First-principles data

| compound | space group | case | theory | remark | result | expt. |
|---|---|---|---|---|---|---|
| PbCrO$_3$ | Pm$\bar{3}$m, #221 | on the lattice of PbVO3 | optB88-vdW | - | mean density of states in a window of roughly ±0.2 eV centred on E$_F$ 0.616 states/eV per atom; spin polarisation near the Fermi level 99.98 %; largest atomic spin magnetic moment 1.977 μ_B | unstrained PbCrO3 (perovskite, Pm-3m): ordered moment 1.9 μB (for Cr, neutron diffraction) |
| Ni2PAs | P-6m2 | +1% biaxial strain in the (0001) plane | BLYP | - | mean density of states in a window of roughly ±0.2 eV centred on E$_F$ 0.617 states/eV per atom; E$_{strain}$ 1.541 meV per atom; average in-plane stress (tensile positive) 1.741 GPa | - |
| ZrRuBi | P-62m | at 2 GPa | DFT-PBEsol | - | mean density of states in a window of roughly ±0.2 eV centred on E$_F$ 0.667 states/eV per atom | - |
| NbTi$_3$Si$_2$Ge$_2$ | Pmmm, #47 | +0.75% uniaxial strain along [010] | DFT-PBE | doubtful: the k-mesh, or the interpolation on it, may be too coarse | mean density of states in a window of roughly ±0.2 eV centred on E$_F$ 0.602 states/eV per atom | - |